tetragonal CoTa2(101) (I4/mcm, tetragonal), 3.9 Å thin film
functional: PBE
nearest-neighbor distance averaged over all atoms: 2.389 angstrom
slab thickness between the outermost nuclei: 2.085 angstrom
minimum interatomic distance: 2.344 angstrom

rhombohedral NaNCO(11-20) (R3m, rhombohedral), 6.9 Å thin film
functional: r²SCAN
nearest-neighbor distance averaged over all atoms: 1.481 angstrom
slab thickness between the outermost nuclei: 5.545 angstrom
minimum interatomic distance: 1.186 angstrom